Calculated properties

Calculations on K2ThP2 (P-3m1) with r2SCAN yield an enthalpy of formation of -0.9 eV per atom.
With r²SCAN+rVV10, we obtain for CaAgSb (No. 129) an enthalpy of formation of -0.8 eV per atom.
Calculations on ZrAsP (No. 129) with r2SCAN yield an enthalpy of formation of -1.0 eV per atom.
With r²SCAN+U, we obtain for CsCo2O4 (I-4) an enthalpy of formation of -1.2 eV per atom.
Calculations on PtAu (No. 166) with r²SCAN+rVV10 yield an enthalpy of formation of 0.0 eV per atom.
With r2SCAN, we obtain for Ga4Te (P-3m1) an enthalpy of formation of -0.1 eV per atom.
Calculations on NdCuAl (P-62m) with r2SCAN yield an enthalpy of formation of -0.4 eV per atom.
With r²SCAN+rVV10, we obtain for fluorite-type SrCl2 (No. 225) an enthalpy of formation of -2.9 eV per atom. As measured, it has a formation enthalpy of -828.4 kJ/mol, or -2.862 eV/atom (298 K).
With r2SCAN, we obtain for LaAl2Si2 (No. 164) an enthalpy of formation of -0.5 eV per atom.
With r2SCAN, we obtain for LiGa2Te4 (No. 164) an enthalpy of formation of -0.5 eV per atom.
With r²SCAN+rVV10, we obtain for BeInF3 (No. 57) an enthalpy of formation of -2.8 eV per atom.
With r²SCAN+rVV10, we obtain for Tl2O (No. 164) an enthalpy of formation of -0.7 eV per atom. When Tl2O (R-3m) is measured, the formation enthalpy is -178.7 kJ/mol (298 K).
Calculations on TlCuF3 (No. 140) with r2SCAN yield an enthalpy of formation of -1.9 eV per atom.
Calculations on ThV2Ge2C (No. 123) with PBE yield an enthalpy of formation of -0.6 eV per atom.
Calculations on Ti2W (No. 139) with PBE yield an enthalpy of formation of 0.0 eV per atom.
Calculations on Y2ScO3Br3 (C2/m) with r2SCAN yield an enthalpy of formation of -3.2 eV per atom.